First-principles data

Al2 Se4 Te1 (space group I4/m), Cl dopant on a Se site, 1 out of 16; LDA; net spin magnetization integrated over the cell: 1 μB; largest local spin magnetic moment μ_spin: 0.326 μB
Ti₂AlN MAX phase, Si dopant on an Al site, dopant: Si, 25%; HISS; N(E) within ~0.4 eV of EF: 0.309 states/eV per atom